DFT results

vdW-DF-cx run on SiSn in P4322, (001) surface, 8.9 Å film, hydrogen-capped finished: electron affinity = 3.62 eV